crystal, space group, functional, result
Fr4HBr3, Cmmm, r2SCAN+rVV10, shortest Fr–H distance 3.41 Å; shortest Fr–Br distance 3.60 Å
cubic PuBiRb₂O₆, #225, r2SCAN+U, shortest Pu–O distance 2.02 Å; shortest Bi–O distance 2.32 Å; shortest Rb–O distance 3.07 Å
Sr2ScPt4Al3, P-4m2, DFT (r2SCAN), shortest Pt–Al distance 2.52 Å; shortest Sc–Pt distance 2.67 Å; shortest Sr–Pt distance 3.34 Å
orthorhombic Zn₃Ti₃Hf₂, #47, DFT (r2SCAN), shortest Ti–Zn distance 2.82 Å; shortest Hf–Zn distance 2.86 Å; shortest Hf–Ti distance 2.91 Å
monoclinic Zn₆Pt₂Rh, #12, DFT (r2SCAN), shortest Pt–Zn distance 2.57 Å; shortest Rh–Zn distance 2.59 Å; shortest Zn–Zn distance 2.62 Å
tetragonal Al₄Fe₅W, #123, DFT (r2SCAN), shortest Fe–Al distance 2.51 Å; shortest W–Fe distance 2.60 Å
cubic InO(OH) (indium oxide hydroxide), #198, DFT (r2SCAN), shortest O–H distance 1.03 Å; shortest In–O distance 2.15 Å
Sc2NiRh, Fm-3m, DFT (r2SCAN), shortest Sc–Ni distance 2.76 Å; shortest Sc–Rh distance 2.76 Å
LaY2AlO, P4/mmm, DFT (r2SCAN), shortest Y–O distance 2.38 Å; shortest La–O distance 2.50 Å; shortest La–Al distance 3.37 Å
monoclinic CrRbP₂Se₄S₃, #5, r2SCAN+rVV10, shortest P–S distance 2.03 Å; shortest P–Se distance 2.18 Å; shortest Cr–S distance 2.41 Å; shortest Rb–S distance 3.34 Å
orthorhombic Ag₂SbSe₃, #36, r2SCAN+rVV10, shortest Sb–Se distance 2.56 Å; shortest Ag–Se distance 2.59 Å
tetragonal Sn₂ZnY, #123, DFT (r2SCAN), shortest Y–Sn distance 3.18 Å; shortest Zn–Sn distance 3.18 Å
SrCuNpS3, Cmcm, DFT (r2SCAN), shortest Cu–S distance 2.32 Å; shortest Np–S distance 2.81 Å; shortest Sr–S distance 3.01 Å
orthorhombic Al₂PtSc₈, #71, DFT (r2SCAN), shortest Sc–Pt distance 2.65 Å; shortest Sc–Al distance 2.99 Å; shortest Sc–Sc distance 3.05 Å
cubic Pd₂Cm₂O₇, #227, DFT (r2SCAN), shortest Pd–O distance 2.03 Å; d_NN(Cm–O) 2.24 Å
tetragonal IrFe₂Ti, #123, DFT (r2SCAN), shortest Fe–Fe distance 2.56 Å; shortest Ti–Ir distance 2.56 Å
triclinic AuTe₂S, #2, r2SCAN+rVV10, shortest Te–S distance 2.51 Å; shortest Au–Te distance 2.66 Å
monoclinic SnBaGeO₅, #15, DFT (r2SCAN), shortest Ge–O distance 1.77 Å; shortest Sn–O distance 1.97 Å; shortest Ba–O distance 2.58 Å
rhombohedral Co₂LaRbCl₈, #148, r2SCAN+U+rVV10, shortest Co–Cl distance 2.20 Å; shortest La–Cl distance 2.80 Å; shortest Rb–Cl distance 3.59 Å
tetragonal Mo₂SmTlO₈, #126, DFT (r2SCAN), shortest Mo–O distance 1.77 Å; shortest Sm–O distance 2.42 Å; shortest Tl–O distance 3.01 Å
tetragonal Bi₅LiNa₄, #123, r2SCAN+rVV10, shortest Li–Bi distance 3.17 Å; shortest Bi–Bi distance 3.37 Å; shortest Na–Na distance 3.37 Å
orthorhombic Zn₆PtIr, #25, DFT (r2SCAN), shortest Zn–Zn distance 2.55 Å; shortest Ir–Zn distance 2.61 Å; shortest Pt–Zn distance 2.65 Å
C8H18Cl2N6O4Pt, P-1, r2SCAN+rVV10, shortest O–H distance 0.97 Å; shortest N–H distance 1.02 Å; shortest C–H distance 1.09 Å; shortest C–O distance 1.23 Å; shortest C–N distance 1.31 Å; shortest Pt–N distance 2.02 Å
triclinic Ag₈GeTe₆, #1, r2SCAN+rVV10, shortest Ge–Te distance 2.54 Å; shortest Ag–Te distance 2.75 Å